Compound; Case; Theory; Remark; Segregation energy at the most favorable site relative to the corresponding bulk NiSi site, negative if segregating [eV]
substitutional P (Si site) at the (110) twin boundary of NiSi in the MnP structure; 1.47 solute atoms/nm²; RPBE; not checked against measurements; -0.08